First-principles data

Compound, Symmetry, observed, Functional, Result
Mo4O15Y2, P2_1/c, -, r2SCAN meta-GGA, density 3.98 g/cm³; energy above competing phases -3 meV/atom; cohesive energy 6.10 eV/atom
NiSnTc6, P-6m2, -, DFT (PBEsol), density 11.18 g/cm³; energy above competing phases 182 meV/atom; states at Fermi level 0.99 per eV per atom
BaLa2MnSe5, I4/mcm, -, r2SCAN meta-GGA, density 5.73 g/cm³; energy above competing phases 1 meV/atom; cohesive energy 4.92 eV/atom
Mg2SnO4, P4122, Mg2SnO4 (Fd-3m): density 4.74 g/cm³, r2SCAN meta-GGA, density 4.76 g/cm³; energy above competing phases -11 meV/atom; cohesive energy 5.09 eV/atom
NOTi3, R-3, -, r2SCAN meta-GGA, density 5.18 g/cm³; energy above competing phases 46 meV/atom; cohesive energy 6.29 eV/atom; states at Fermi level 0.58 per eV per atom
Cu3NbO4, I-42m, -, r2SCAN+U, density 5.71 g/cm³; energy above competing phases 135 meV/atom
AgAsGa2S2, Cmc2_1, -, r2SCAN meta-GGA, density 4.86 g/cm³; energy above competing phases 21 meV/atom; cohesive energy 3.44 eV/atom
hR24-tungsten triboride, R-3m, -, r2SCAN meta-GGA, density 9.82 g/cm³; energy above competing phases -23 meV/atom; cohesive energy 6.95 eV/atom; states at Fermi level 0.09 per eV per atom
Fe2SiS4 (iron silicon sulfide), P-42m, -, r2SCAN meta-GGA, density 3.18 g/cm³; energy above competing phases 19 meV/atom; cohesive energy 4.31 eV/atom
NiAs-type iron mononitride, -, -, r2SCAN meta-GGA, density 6.69 g/cm³; energy above competing phases 172 meV/atom; cohesive energy 4.70 eV/atom; states at Fermi level 0.26 per eV per atom
SSeTl2, P4/mbm, -, r2SCAN+rVV10, density 7.95 g/cm³; energy above competing phases 2 meV/atom; cohesive energy 2.95 eV/atom
AlCaLu3O9Si, P2_1/c, -, r2SCAN meta-GGA, density 6.55 g/cm³; cohesive energy 6.83 eV/atom
Cu2Li2LuTe4, R-3m, -, r2SCAN+D4, density 5.85 g/cm³; energy above competing phases 83 meV/atom; states at Fermi level 0.39 per eV per atom
BeLa2O6Si, Fm-3m, -, r2SCAN meta-GGA, density 6.70 g/cm³; energy above competing phases 199 meV/atom; cohesive energy 6.62 eV/atom
In5RbTe8, I-4m2, -, r2SCAN+rVV10, density 5.28 g/cm³; energy above competing phases 25 meV/atom; cohesive energy 2.95 eV/atom
O11Ta2W2, C2/m, -, r2SCAN+U, density 7.24 g/cm³; energy above competing phases 15 meV/atom